Computed values

Task: estimate the r²SCAN result for the (101̄1) face of S₃V₂ (R3̄c) (7.0 Å thick layer).
Answer: net magnetization 0.80 Bohr magnetons per atom

Task: estimate the mBEEF result for CuOPU (P4/nmm).
Answer: net magnetization 0.50 Bohr magnetons per atom

Q: What does r²SCAN give for Au₃V₂ (P4/nmm) (remark: doubtful: the cells may be in different spin or electronic states, so their differences needn't come from the stated change)?
A: The net magnetization is 0.62 Bohr magnetons per atom.

Task: estimate the GGA-PBEsol result for AlB₂Mn₂ MAB phase.
Answer: net magnetization 0.13 Bohr magnetons per atom

Q: What does r²SCAN give for Cr₄Fe (C2/m)?
A: The net magnetization is 0.50 Bohr magnetons per atom.

Q: What does HSE give for the (112̄0) face of BaO₆PtRu (P312) (5.3 Å thick layer)?
A: The net magnetization is 0.00 Bohr magnetons per atom.

Q: What does r²SCAN give for the (10-10) surface of TiMn2O6 (P-31m) (12.4 Å film) (remark: not the ground state)?
A: The net magnetization is 0.67 Bohr magnetons per atom.

Q: What does GGA-PBEsol give for the (110) face of Fe₂MnNi₂Pd (P4mm) (5.5 Å thick layer)?
A: The net magnetization is 1.93 Bohr magnetons per atom.

Task: estimate the r²SCAN result for TmPt3 (Pm-3m).
Answer: net magnetization 0.52 Bohr magnetons per atom

Task: estimate the HSEsol result for the (010) face of FeNb₂Ta₃ (Cmmm) (13.5 Å thick layer) (remark: doubtful).
Answer: net magnetization 0.28 Bohr magnetons per atom

Task: estimate the r2SCAN+rVV10 result for Ni5O8 (C2/m) (remark: not the ground state).
Answer: net magnetization 0.31 Bohr magnetons per atom

Task: estimate the HSE result for WMn2Ga (Fm-3m) (remark: doubtful: the run may have ended in a false, metastable or unconverged electronic or spin state).
Answer: net magnetization 0.25 Bohr magnetons per atom